zinc-blende SiGe (at p = 1.5 GPa) was studied in LDA, where its m_e* equals 0.26 m_0.
Within PBEsol, TaSiC2 [#115] is found to have a mean density of states in a window of roughly ±0.2 eV centred on E_F of 0.509 states/eV per atom, an average Fermi velocity of 4.053 10⁵ m/s, a Voigt–Reuss–Hill shear modulus of 58.73 GPa, a Young's modulus E in the Hill approximation of 160.8 GPa, an elastic constant C11 of 357.9 GPa and an elastic constant C12 of 93.89 GPa.